DFT results

With r2SCAN, we obtain for monoclinic Sr2BiCmO6 (P21/c) a mean Bader charge (Sr) of 1.62 e, a mean Bader charge (Bi) of 2.54 e, a mean Bader charge (Cm) of 2.10 e and a mean Bader charge (O) of -1.31 e.

Calculations on monoclinic PuNpTl2S4 (P2/m) with r²SCAN+rVV10 yield a mean Bader charge (Tl) of 0.59 e, a mean Bader charge (Np) of 1.88 e, a mean Bader charge (Pu) of 1.79 e and a mean Bader charge (S) of -1.21 e.